Computed values

Formula & Symmetry & Case & Method & Remark & Result \\
\hline
graphite (C) & P63/mmc & neutral C vacancy (site 2 of 2), 36-atom cell & RPBE & doubtful: the moment doesn't fit the electron count, so bands are partly filled on this k-mesh & net spin moment of the cell 0.864 μB; largest spin moment on one atom 0.096 μB \\
rutile (TiO2) & - & Ta-for-Ti substitution, -1% equibiaxial strain parallel to (001), Ta doping level 12.5% & HSE06 hybrid DFT & doubtful & net spin moment of the cell 0.500 μB; largest spin moment on one atom 0.102 μB \\
ordered Sc0.625Al0.375N & Cmm2 & neutral vacancy on the Al sublattice (site 1 of 2), calculated in a cell of 32 atoms & DFT (PBEsol) & doubtful: the moment doesn't fit the electron count, so bands are partly filled on this k-mesh & net spin moment of the cell 0.676 μB; largest spin moment on one atom 0.076 μB \\
Mo2S3Te & P3m1 & neutral Mo vacancy (next to 3 S and 3 Te), 24-atom cell & PBE+D3(BJ) & doubtful: the moment doesn't fit the electron count, so bands are partly filled on this k-mesh & net spin moment of the cell 0.682 μB; largest spin moment on one atom 0.088 μB \\
ordered AlP0.5As0.5 & R3m & Cd-for-Al substitution (next to 4 As), substitution level 1/16 & DFT (PBE) & doubtful: the moment doesn't fit the electron count, so bands are partly filled on this k-mesh & net spin moment of the cell 0.556 μB; largest spin moment on one atom 0.067 μB \\
anatase-type ZrO2 & I41/amd & neutral vacancy on the Zr sublattice, calculated in a cell of 30 atoms & r2SCAN meta-GGA & - & net spin moment of the cell 4 μB; largest spin moment on one atom 0.642 μB \\
ordered Ga0.5Al0.5As & P3m1 & neutral vacancy on the As sublattice (site 4 of 6), calculated in a cell of 48 atoms & r2SCAN meta-GGA & doubtful & net spin moment of the cell 0.936 μB \\
defect chalcopyrite Ga2ZnS4 & I-4 & neutral vacancy on the Ga sublattice (site 2 of 2), calculated in a cell of 35 atoms & r2SCAN meta-GGA & - & net spin moment of the cell 3 μB; largest spin moment on one atom 0.371 μB \\
GaAl5P4Sb2 & Cm & Mg substituting for Al (site 3 of 5), 20% Mg & DFT (PBEsol) & doubtful & net spin moment of the cell 0.167 μB; largest spin moment on one atom 0.053 μB \\
Ca2Mg4AsBi3 & P3m1 & In-for-Mg substitution (site 3 of 4), doped with 8.33% indium & DFT (PBEsol) & doubtful & net spin moment of the cell 0.334 μB; largest spin moment on one atom 0.052 μB \\
GaAl2P3 & P3m1 & neutral P-on-Ga antisite, 24-atom cell & HSE06 hybrid DFT & doubtful: the run may have ended in a false, metastable or unconverged electronic or spin state & net spin moment of the cell 0.039 μB; largest spin moment on one atom 0.001 μB \\
rutile GeO2 & P42/mnm & neutral vacancy on the Ge sublattice, calculated in a cell of 24 atoms & r2SCAN meta-GGA & - & net spin moment of the cell 4 μB; largest spin moment on one atom 0.499 μB \\